Simulation summary

Q: What does r2SCAN+rVV10 give for MoSn2S4Se2 (space group C2/m) (+2% biaxial strain in the (001) plane, other dimensions held)?
A: The density of states within about 0.2 eV of the Fermi level is 0.260 states/eV per atom, the spin polarisation near the Fermi level is 80.80 %, the largest spin moment on one atom is 1.733 μB, the energy relative to the unstrained cell is 8.470 meV/atom and the mean in-plane stress, positive in tension is 2.689 GPa.

Q: What does vdW-DF give for ZrNbSe4 (space group P2/m)?
A: The density of states within about 0.2 eV of the Fermi level is 0.468 states/eV per atom.

Q: What does OFR2 give for NiPt3Te4 (space group Fmmm) (biaxially strained by +3% in the (001) plane)?
A: The density of states within about 0.2 eV of the Fermi level is 0.156 states/eV per atom.

Task: estimate the LDA result for 1T-platinum diselenide (space group P-3m1) (biaxially strained by +0.75% in the (0001) plane) (remark: doubtful: it relaxed to a cell whose proportions differ from the given one's by over 8%).
Answer: density of states within about 0.2 eV of the Fermi level 0.275 states/eV per atom, mean Fermi velocity 4.950 10⁵ m/s, energy relative to the unstrained cell 1.341 meV/atom and mean in-plane stress, positive in tension 1.568 GPa